Sr₂Sb₂O₇ in No. 12 by r2SCAN => hole conductivity effective mass (directional harmonic mean) 2.173 m_e
CuHf in No. 221 by MACE-MPA-0 (machine-learned potential) => shear modulus (VRH average) 46.02 GPa, isotropic Young's modulus in the Voigt–Reuss–Hill (VRH) scheme 122.5 GPa, C11 153.9 GPa, C12 104.0 GPa, C44 69.30 GPa, Voigt-Reuss-Hill Poisson ratio ν_VRH 0.331
Ag₅F₄I in No. 87 by PET-MAD-S 1.6 (machine-learned potential) => mean atomic volume 17.3 Å^3/atom
ZrCrAs in No. 62, in the ZrCrP lattice by HSE06 => DOS near E_F (about ±0.4 eV) 0.242 states/eV per atom, maximum site-projected spin moment 3.259 μ_B
Hf2Zr6ON in Fm-3m, -0.5% uniaxial strain along [110] by PBEsol => mean atomic volume 18.1 Å^3/atom
Pt₃Ge in No. 140, under 9 GPa pressure by r2SCAN => mean atomic volume 14.8 Å^3/atom
Nb₂GaC MAX phase in No. 194 by PBEsol+DMFT => largest local d moment surviving at long times in the paramagnet 0.070 μ_B, maximum short-time (τ = 0) d-shell moment 1.695 μ_B, quasiparticle mass enhancement 1/Z 1.082
KAuH₃ in No. 139 by HSEsol => theoretical bandgap 2.26 eV
BaSn₂Te₃ in No. 164, ordered P3m1 structure with 17% unlike-atom pairs by vdW-DF3-opt1 (remark: doubtful: it includes the strain energy of another functional's geometry) => energy difference ΔE with respect to the P3̄m1 arrangement having 33% dissimilar-atom pairs -12.19 meV/atom
SnPt2S4Se2 in P3m1 by r2SCAN+rVV10 => mean atomic volume 21.0 Å^3/atom
TaAu₅ in No. 123 by PBEsol => ΔH_f -0.07 eV/atom
Na₂SiMoN₄ in No. 82 by r2SCAN => theoretical direct gap E_g,dir 2.895 eV